DFT results

Within vdW-DF2, CdI2-type silicon disulfide (sheared by +2.25% between the [0001] and [11-20] axes) (remark: doubtful) is found to have an electron effective mass m* of 0.41 m_e. Within GGA-PBEsol, CaZrPb2O6 in F-43m is found to have an electron effective mass m* of 0.34 m_e. Within r²SCAN+rVV10, Ga3Al3P4As2 in P3m1 is found to have an electron effective mass m* of 0.35 m_e. KSnAs in P63mc (+2% biaxial strain in (10-10), no Poisson relaxation) was studied in SCAN, where its electron effective mass m* equals 0.11 m_e. K2TlPO4 in Imm2 (-0.75% biaxial strain parallel to (001)) was studied in r²SCAN+D3(BJ) (remark: doubtful), where its electron effective mass m* equals 1.13 m_e. ordered ZnS0.5Se0.25Te0.25 in P3m1 (+2% [0001] uniaxial strain) was studied in r²SCAN, where its electron effective mass m* equals 0.16 m_e. Within DFT-LDA, SnPbCd2Br4I4 in P-1 (+0.75% biaxial strain parallel to (100)) is found to have an electron effective mass m* of 0.33 m_e. Within GGA-PBEsol, ordered Mg0.2Hg0.4Zn0.4S in C2221 is found to have an electron effective mass m* of 0.12 m_e. Within GGA-PBEsol, SrCu6F8 in R-3 (+1.5% biaxial strain in the (0001) plane) is found to have an electron effective mass m* of 1.06 m_e. Within r²SCAN, ordered Al0.25In0.75P0.25Sb0.625As0.125 in Cm is found to have an electron effective mass m* of 0.05 m_e. Pb2TiSnO6 in P4/mmm was studied in TPSS (remark: doubtful), where its electron effective mass m* equals 0.72 m_e. Na4GaCl5 in C2/m (+2% biaxial strain in the (001) plane, other dimensions held) was studied in r²SCAN, where its electron effective mass m* equals 1.54 m_e. C2Cl4N3P in Cmcm (-0.5% biaxial strain in the (001) plane) was studied in HSE06+D3 (remark: doubtful), where its electron effective mass m* equals 4.58 m_e. LuAlH6 in R-3m (under 4 GPa) was studied in DFT-LDA, where its electron effective mass m* equals 0.26 m_e. Y3GaO6 in Cmc21 (under 10 GPa) was studied in HLE17, where its electron effective mass m* equals 0.64 m_e. Within r²SCAN, Cs2TaSBr5 in I4mm (remark: doubtful) is found to have an electron effective mass m* of 1.48 m_e. Within r²SCAN, Ti2P2O9 in P21/c (+0.8% uniaxial strain along [010]) (remark: doubtful) is found to have an electron effective mass m* of 5.56 m_e. Within GGA-PBEsol, CsYCdCl6 in P312 is found to have an electron effective mass m* of 0.74 m_e. Within HSE06+D3, As2SSe2 in R-3m (+1.2% [11-20] uniaxial strain) is found to have an electron effective mass m* of 0.15 m_e. Within HSE, RaBi2O6 in P-31m is found to have an electron effective mass m* of 0.40 m_e. Within rVV10, C6H12N3OP in R3m is found to have an electron effective mass m* of 1.06 m_e. BaBe2ZnB2O6F2 in P-3 (at 8 GPa) was studied in GGA-PBEsol, where its electron effective mass m* equals 0.66 m_e. BaBiSe2F in P4/nmm (+1% [110] uniaxial strain) was studied in AM05, where its electron effective mass m* equals 0.15 m_e. Within r²SCAN+rVV10, 2H-tungsten disulfide (sheared by +3.6% between the [11-20] and [1-100] axes) (remark: doubtful) is found to have an electron effective mass m* of 0.54 m_e.